Computed values

[transition-state theory on RPBE//r²SCAN+rVV10] α-cristobalite SiO2(101) surface with 4.9 single silanol groups/nm², reaction O-Ge(OEt)3* + NH3 → O-Ge(NH2)(OEt)2* + EtOH (co-reactant's ligand exchange; following O-H* + Ge(OEt)4 → O-Ge(OEt)3* + EtOH; the grafted Ge is bonded to one O of the surface), in-plane supercell area of 1.63 nm² (remark: r2SCAN+rVV10 missed its lab check on barriers; a higher saddle may lie on the way): log10 of the reaction rate per free site (s⁻¹) from the gas phase at 1 Torr and 100 °C = -7.7, log10 of the reaction rate per free site (s⁻¹) from the gas phase at 1 Torr and 200 °C = -5.9, log10 of the reaction rate per free site (s⁻¹) from the gas phase at 1 Torr and 300 °C = -4.8, log10 of the reaction rate per free site (s⁻¹) from the gas phase at 1 Torr and 400 °C = -4.0, log10 k for the surface reaction of the adsorbed reactant (k in s⁻¹, 100 °C) = -1.6, log10 k for the surface reaction of the adsorbed reactant (k in s⁻¹, 200 °C) = 1.1
[transition-state theory on HSE06-D3(BJ)//r²SCAN+rVV10] H-terminated Ge(111) (one H per surface Ge atom), etch step (*Ge)SiH2Cl + HF(g) → *GeH + SiH2ClF(g) (HF breaking the last Si-Ge back bond), simulation cell of 1.25 nm² (remark: r2SCAN+rVV10 missed its lab check on barriers): log10 of the reaction rate per free site in s⁻¹ from the gas phase at 1 Torr and 25 °C = -20.4, log10 of the reaction rate per free site in s⁻¹ from the gas phase at 1 Torr and 250 °C = -10.5, log10 of the reaction rate per free site in s⁻¹ from the gas phase at 1 Torr and 600 °C = -5.1, log₁₀ of the surface reaction rate constant k (s⁻¹) from the adsorbed state at 25 °C = -14.4, log₁₀ of the surface reaction rate constant k (s⁻¹) from the adsorbed state at 250 °C = -3.3